DFT results

Q: What does DFT-HSE06 give for the oxygen vacancy after F addition in the near-interface region of Al₂O₃ (amorphous) on In₂O₃(001) (bixbyite) (5.2 Å into the a-Al₂O₃ from interface 1) (remark: one site in one model; a nearby site is lower; a lower state of another sort isn't counted; a lower structure may be missing; includes a wider rearrangement of the stack; not checked against measurements)?
A: The reaction energy ΔE for passivation with a reservoir of F₂ molecules and the Fermi level in the middle of the bixbyite In₂O₃ band gap (exothermic if ΔE < 0) is -5.39 eV and the passivation reaction energy (negative if exothermic) from HF, releasing 1/2 H2 (Fermi level at mid-gap of bixbyite In2O3) is -2.49 eV.

Task: estimate the DFT-r2SCAN result for samarium-doped HfO₂ in the polar Pca2_1 phase, Sm on 6.25% of cation sites with compensating V_O on 1.56% of O sites (at zero stress, one Hf₃₀Sm₂O₆₃ SQS realization, spatially uniform switching, roles of polar and spacer layers exchanged) (remark: not checked against measurements; another path to the same state is lower).
Answer: energy barrier for polarization reversal 64.8 meV per formula unit

Q: What does r2SCAN-D4//ωB97X-D3(BJ) give for the gas-phase EI fragmentation CoO(OH) + e⁻ → [Co(OH)]⁺ + O + 2e⁻ (remark: not checked against measurements)?
A: The reaction threshold energy from thermochemistry at 0 K is 13.01 eV.

Task: estimate the scalar-relativistic MP2 result for a pair of neutral Sn and Tl atoms in vacuum (lowest state found, E(AB) − E(A) − E(B)) (remark: not checked against measurements).
Answer: E_int at R = 0.9 Å 546.3 eV, E_int at R = 1 Å 348.8 eV and E_int at R = 1.1 Å 224.6 eV